Calculated properties

MgNiCl4 in No. 74 / r²SCAN+U shifted to the HSE06 gap / refractive index at 589 nm (along a): 1.83 / refractive index at 589 nm (along b): 1.80 / refractive index at 589 nm (along c): 1.81
Na2CaHfS4 in No. 10 / r²SCAN shifted to the HSE06 gap / refractive index at 589 nm (at 41° from c): 2.29 / refractive index at 589 nm (at 23° from a): 2.50 / refractive index at 589 nm (along b): 2.53
C18H26N2O20Yb2 in No. 2 / r²SCAN+rVV10 shifted to the HSE06 gap / refractive index at 589 nm (at 52° from b): 1.47 / refractive index at 589 nm (at 38° from b): 1.62 / refractive index at 589 nm (at 38° from a): 1.65
C20H17O2P in No. 9 / r²SCAN+rVV10 shifted to the HSE06 gap / refractive index at 589 nm (perpendicular to the ab plane): 1.72 / refractive index at 589 nm (along b): 1.82 / refractive index at 589 nm (along a): 1.89
LiSbAt4 in C2/m / r²SCAN+rVV10 shifted to the HSE06 gap / refractive index at 589 nm (nearly perpendicular to the bc plane): 3.58 / refractive index at 589 nm (at 9° from c): 3.85 / refractive index at 589 nm (along b): 4.26
Tl4Y3NpSe8 in No. 166 / r²SCAN+rVV10 shifted to the HSE06 gap / refractive index at 589 nm (across c): 3.09 / refractive index at 589 nm (along c): 2.97
Ba4Cu2Sc2O9 in No. 69 / r²SCAN shifted to the HSE06 gap / refractive index at 589 nm (along a): 1.99 / refractive index at 589 nm (along b): 3.06 / refractive index at 589 nm (along c): 2.39
BiAlTeO6 in No. 149 / r²SCAN shifted to the HSE06 gap / refractive index at 589 nm (across c): 2.11 / refractive index at 589 nm (along c): 2.12
NaAtBr2 in No. 166 / r²SCAN+rVV10 shifted to the HSE06 gap / refractive index at 589 nm (across c): 1.73 / refractive index at 589 nm (along c): 2.71
AlAsTe in Pca21 / r²SCAN shifted to the HSE06 gap / refractive index at 589 nm (along a): 5.04 / refractive index at 589 nm (along b): 4.99 / refractive index at 589 nm (along c): 4.92
Li2VOF4 in No. 9 / r²SCAN+U shifted to the HSE06 gap / refractive index at 589 nm (perpendicular to the bc plane): 1.55 / refractive index at 589 nm (along b): 1.60 / refractive index at 589 nm (along c): 1.80
InVF4 in No. 15 / r²SCAN+U shifted to the HSE06 gap / refractive index at 589 nm (at 3° from a): 1.88 / refractive index at 589 nm (along b): 1.92 / refractive index at 589 nm (nearly perpendicular to the ab plane): 2.14
C16H22N2O20P4Zn3 in No. 2 / r²SCAN+rVV10 shifted to the HSE06 gap / refractive index at 589 nm (at 36° from b): 1.57 / refractive index at 589 nm (at 39° from c): 1.74 / refractive index at 589 nm (at 50° from a): 1.79
CrUMoO6 in No. 163 / r²SCAN+U shifted to the HSE06 gap / refractive index at 589 nm (across c): 2.99 / refractive index at 589 nm (along c): 2.73
RbKPbS2 in C2/m / r²SCAN+rVV10 shifted to the HSE06 gap / refractive index at 589 nm (at 13° from c): 2.11 / refractive index at 589 nm (at 26° from a): 2.26 / refractive index at 589 nm (along b): 2.46
ZnC4N2H4I2 in No. 11 / r²SCAN+rVV10 shifted to the HSE06 gap / refractive index at 589 nm (along b): 1.85 / refractive index at 589 nm (at 25° from a): 1.90 / refractive index at 589 nm (at 45° from c): 2.20
CuGaTeSe in I212121 / r²SCAN+rVV10 shifted to the HSE06 gap / refractive index at 589 nm (along a): 3.58 / refractive index at 589 nm (along b): 3.56 / refractive index at 589 nm (along c): 3.54
RhSbSe3 in No. 62 / r²SCAN shifted to the HSE06 gap / refractive index at 589 nm (along a): 4.67 / refractive index at 589 nm (along b): 5.83 / refractive index at 589 nm (along c): 4.64
CrAsS3 in No. 62 / r²SCAN+rVV10 shifted to the HSE06 gap / refractive index at 589 nm (along a): 3.68 / refractive index at 589 nm (along b): 3.69 / refractive index at 589 nm (along c): 3.45
AgBi(CO3)2 in C2/c / r²SCAN shifted to the HSE06 gap+SOC / refractive index at 589 nm (along b): 1.85 / refractive index at 589 nm (at 9° from c): 1.96 / refractive index at 589 nm (nearly perpendicular to the bc plane): 2.04
KCd3Cl7·4H2O in No. 11 / r²SCAN+rVV10 shifted to the HSE06 gap / refractive index at 589 nm (at 22° from c): 1.71 / refractive index at 589 nm (at 21° from a): 1.75 / refractive index at 589 nm (along b): 1.76
Li3Co4O8 in R-3m / r²SCAN+U shifted to the HSE06 gap / refractive index at 589 nm (across c): 2.64 / refractive index at 589 nm (along c): 2.27
TlZnP3O9 in Pbcm / r²SCAN shifted to the HSE06 gap / refractive index at 589 nm (along a): 1.70 / refractive index at 589 nm (along b): 1.69 / refractive index at 589 nm (along c): 1.69
FrNiPdF5 in No. 74 / r²SCAN+U shifted to the HSE06 gap / refractive index at 589 nm (along a): 1.64 / refractive index at 589 nm (along b): 1.69 / refractive index at 589 nm (along c): 1.70